MnNb₂O₆ (manganese(II) niobate) [P4₂/mnm], +1.6% axial strain along [110] at fixed cross-section by PBEsol -> average nearest-neighbour interatomic distance 2.005 Å, minimum first-shell coordination distance d_min of O 1.986 Å, maximum first-shell O–neighbour separation r_max 2.156 Å
antiperovskite Mn3ZnC [Pm-3m] by SevenNet-0 (machine-learned potential) -> volume 11.6 Å3/atom
low cristobalite (silicon(IV) oxide) by PBEsol -> relative energy vs. the Pna21 polymorph 1.33 meV atom⁻¹
SbNbTe₄, atomically thin sheet, uniaxial strain of +3% in the sheet plane, transverse to the shortest primitive vector, no Poisson relaxation by LDA -> near-Fermi-level density of states (DOS, window half-width ≈ 0.2 eV) 0.666 states/eV per atom
C (carbon), atomically thin sheet, uniaxial ΔL/L_0 = +0.5% along the in-plane direction orthogonal to a shortest lattice vector by AIREBO (force field) -> total energy per atom referenced to zero strain 0.575 meV atom⁻¹, 2D uniaxial stress σ (positive in tension) 1.486 N/m
Ta₂WMoSe₈ [P3m1] by PBE+D3(BJ) -> lattice parameter a 3.351 Å, cell length c 25.34 Å, mass per unit volume 8.580 g cm⁻³, average nearest-neighbour interatomic distance 2.562 Å
SrPbZr₂O₆ [P4/mmm], using the SrPbTi₂O₆ cell parameters by PBEsol (remark: doubtful) -> orientationally averaged effective hole mass (harmonic average) 0.665 m_0
In₃AlN₄ [P3m1] by HSE06 -> theoretical E_g (direct) 1.163 eV
In2AlNSb2 [I-4m2], -3% biaxial strain in the (001) plane by LAK -> mean in-plane normal stress in the tension-positive convention -2.446 GPa
Mg₃SSe₂ [P3m1] by PBE -> volume 25.6 Å3/atom
LiCu2F5 [Cmcm], +2.4% uniaxial strain along [001] by MACE-MPA-0 (machine-learned potential) -> volume 13.0 Å3/atom
CaGa₄O₇ [C2/c], uniaxial [001] strain of -1% by HSE06@PBE -> theoretical E_g (direct) 4.137 eV
2H-gallium monophosphide by PBEsol -> orientationally averaged effective hole mass (harmonic average) 0.258 m_0 [experiment: GaP (F-43m): hole mass = 0.67 m_e (300 K)]
InGaAl₂O₆ [R3], biaxial ε_∥ = -3.6%, (101̄0) plane by HSE06@PBE -> theoretical E_g (direct) 5.295 eV
CoAl (cobalt monoaluminide) [R3̄m] by r2SCAN+rVV10 -> magnetic moment per atom 0.84 Bohr magnetons per atom
alpha-cristobalite-like carbon dioxide [P4₁2₁2] by PW91 -> theoretical E_g (direct) 6.800 eV
Fe₄GeO₈ [P1̄] by PBE+U -> maximum local spin moment 4.290 μB
W2RuFe3 [Ama2], +1% biaxial strain in the (010) plane by MACE-MPA-0 (machine-learned potential) -> volume 13.0 Å3/atom
rock-salt silver monobromide [Fm3̄m] by PBEsol -> orientationally averaged effective hole mass (harmonic average) 0.493 m_0, Voigt–Reuss–Hill shear modulus 10.45 GPa, Hill Young's modulus E_H 29.41 GPa, C11 78.45 GPa, C12 39.52 GPa [experiment: hole mass = 1.11 m_e (weighted average), shear modulus = 8.8 GPa, Young's modulus = 25.3 GPa, C11 = 56.1 GPa (NaCl type, single crystal, 300 K), C12 = 33 GPa (single crystal, 293 K, ultrasonic)]
TaWO₅ [Amm2] by PBEsol -> near-Fermi-level density of states (DOS, window half-width ≈ 0.2 eV) 0.446 states/eV per atom
NbSiP [P4/nmm] by r²SCAN -> volume 15.2 Å3/atom
RbKS₃ [Cmc2₁] by PBEsol (remark: without LO-TO splitting) -> highest optical phonon frequency at Γ 456 cm-1
RuCo [Cm], uniaxial [001] strain of -4.5% by PET-OMat-S (machine-learned potential) -> total energy per atom referenced to zero strain 29.39 meV atom⁻¹, uniaxial stress (tension positive) -18.57 GPa
Ag₂Cu₃Se₄ [P4̄3m] by SevenNet-l3i5 (machine-learned potential) -> volume 22.1 Å3/atom